[PBE] Tl in Im-3m, (111) surface, 9.2 Å film: ⟨dNN⟩ = 3.309 Å, slab thickness d between the centres of the outermost atoms = 6.610 Å, shortest nearest-neighbor distance = 3.245 Å
[r2SCAN] cubic Sn3Y, hafnium-for-yttrium substitution, with 12.5% hafnium: a-axis lattice constant = 4.682 Å, ⟨d⟩ from the doped site to its 12 NNs = 3.241 Å, change in cell volume per atom = -0.940 %
[PET-OMat-S (machine-learned potential)] CrMo3N4 in No. 187: atomic volume = 9.6 Å^3/atom
[r2SCAN] S2Se4Sn3 in No. 146, freestanding sheet, 1L nanosheet: orientationally averaged effective hole mass (harmonic average) = 0.828 m_0
[GLLB-SC] Ge3SnSi2N8 in Pm: effective mass of electrons = 0.31 m_0
[PBEsol+D3(BJ)] Cd2SSe in No. 156 (remark: doubtful: it includes the strain energy of another functional's geometry): E_form = -0.53 eV/atom
[rev-vdW-DF2] lithium aluminum disulfide (LiAlS2) in No. 156, (11-20) surface plane, t_film = 11.3 Å (remark: doubtful: it includes the strain energy of another functional's geometry): surface energy γ = 0.42 J/m^2
[PBE] yttrium hexaboride (YB6) in No. 221, strontium-for-yttrium substitution, substituted fraction x = 1/8: a-axis lattice constant = 4.108 Å, ⟨d⟩ from the doped site to its 24 NNs = 3.028 Å, change in cell volume per atom = 0.788 %
[PBEsol] PtSn2Zn(10-10) slab in No. 164, t_film = 15.2 Å: D(E) averaged from about 0.2 eV below to about 0.2 eV above EF = 0.422 states/eV per atom
[r2SCAN] BaHf2O6Sn in No. 123: calculated energy gap = 3.57 eV
[PBE] AlGa2Sb3 in No. 44: a-axis lattice constant = 4.405 Å, b = 13.20 Å, cell length c = 6.210 Å, density = 4.892 g/cm3, ⟨dNN⟩ = 2.691 Å, shortest nearest-neighbor distance = 2.689 Å
[WC] Ag3Zn(0001) slab in No. 194, t_film = 6.9 Å (remark: doubtful: it includes the strain energy of another functional's geometry): surface energy γ = 0.97 J/m^2
[PBE0@PBE] θ-alumina, neutral vacant aluminum site (4-fold site), 30-site supercell: calculated largest spacing between adjacent energy levels near the Fermi level = 4.090 eV, calculated highest occupied to lowest unoccupied eigenvalue gap = 1.984 eV, total spin magnetic moment of the cell = 3 μB, largest on-site spin moment = 0.468 μB [observed: undoped Al2O3 (θ, C2/m): band gap = 7.4 eV]
[r2SCAN] zirconia (ZrO2) in No. 62, (001) surface plane, t_film = 14.5 Å: electron affinity = 2.02 eV [observed: ZrO2 (phase not stated): electron affinity = 2.5 eV]
[HSE06+D3(BJ)-ATM] AlGaN2 in No. 8: calculated largest spacing between adjacent energy levels near the Fermi level = 4.258 eV, calculated highest occupied to lowest unoccupied eigenvalue gap = 4.258 eV
[PET-MAD-S 1.6 (machine-learned potential)] As2CaZn2(11-20) slab in No. 164, t_film = 4.2 Å: surface energy γ = 0.70 J/m^2